| Compound | Space group | System | Theory | ε_∞ (AMSET input) |
|---|---|---|---|---|
| CuAlGeSe4 | I-4 | - | perturbation theory (r²SCAN) | 8.3 |
| MgTeO4 | P2/c | temperature: 900, bands: hse06, carriers: holes, doping: 19 | perturbation theory (r²SCAN) | 3.6 |